Computed values

DD-r²SCAN run on α-quartz silicon(IV) oxide (P3221, no. 154), defect pair of Mg substituting for Si and an interstitial H atom, M_tot = 1 μ_B at q = -2, M_tot = 0 μ_B at q = -3 (remark: one charge is never the lowest (negative U); the pair isn't bound at some charges; an unsure charge correction) finished: (3-/2-) defect level above the top of the valence band = 8.19 eV, (3-/2-) defect level below the bottom of the conduction band = 2.39 eV
r2SCAN meta-GGA run on B at the Ir(111)/TaN(0001) coincidence interface with Ta-terminated WC-type TaN, solute coverage 1 atom per 1.02 nm², 16:13 coincidence cell, 13.9° rotation, TaN strained 2.7% and 2.7% (remark: not checked against measurements; an idealized interface, with no sites tried inside the TaN) finished: minimum segregation energy over all sites, relative to an interstitial site in bulk Ir (negative if bound) = -1.01 eV
ωB97M-V/SMD//B3LYP-D4 run on aqueous cleavage of the Ti-N bond of Ti(OH)3-NHTi(OH)3 (a cluster model of the oxidised surface of a nitride of Ti) by acetic acid, 3 additional explicit H₂O, etchant at 1 mol L⁻¹, path starting with binding of the new group at the metal center (remark: this method missed its lab check; a lower path may exist; the metal has fewer neighbors than in many solids, so may react far more easily than its film; the metal may hold too few waters; ωB97M-V's barriers on metals are below measured ones; forms with a further bridge, which can be much lower, were left out) finished: largest free energy barrier at 25 °C measured from the reactants or any preceding minimum = 18.5 kJ mol⁻¹, decadic logarithm of the Eyring–Polanyi rate per bond in s⁻¹ at 25 °C with etchant at 1 mol dm⁻³ = 9.6
HSE06-D3(BJ) on r²SCAN+rVV10 geometries run on PtSe2/CuInP2Se6 heterostructure (monolayer on polar monolayer), √3×√3 on 1×1 cells, rotated by 30°, the polar layer strained to fit, as the polar layer's dipole switches from away from PtSe2 to toward it (remark: not checked against measurements; probably too large, from the D3 term) finished: energy change per unit area = -2.66 meV/Å^2
r²SCAN on HSE06 geometries run on Si2N2O (Cmc21), B on Si's site next to a vacancy of O, charge 0, spin 1/2, about C1 symmetry, nucleus: Si with 3 N at 1.73 to 1.74 Å, with the most spin finished: net unpaired spin inside the atomic Voronoi polyhedron = 0.647 electrons
LC-ωPBE-D3(BJ)/SMD//B3LYP-D4 run on the aqueous cleavage of the Ga-P bond of Ga(OH)2(H2O)-PH2 (a cluster model of GaP) by acetic acid, 3 further explicit waters, etchant at 1 mol/L, a path on which the metal first binds the new group (remark: this method missed its lab check; in ωB97M-V/SMD it lies below a neighboring minimum, so is no barrier from that side; includes the metal's uptake of water; the metal may hold too few waters) finished: G(TS3, Ga-P breaking) − ΣG(isolated reactants) at 25 °C = -7.8 kJ mol⁻¹
PBE0-D3(BJ)//ωB97X-D3(BJ) run on gaseous SbOBr, name: bromooxoantimony (remark: not checked against measurements) finished: IP_vert = 9.93 eV, adiabatic ionization energy = 9.64 eV, EA_v = 1.81 eV, AEA = 2.05 eV, VDE (anion) = 2.17 eV
RPBE on r²SCAN geometries run on tantalum(IV) carbide (Fm-3m, no. 225), diffusion of interstitial Ni (remark: not checked against measurements) finished: activation energy for migration in three dimensions = 2.45 eV, solution energy at the highest saddle point, relative to bulk Ni = 7.11 eV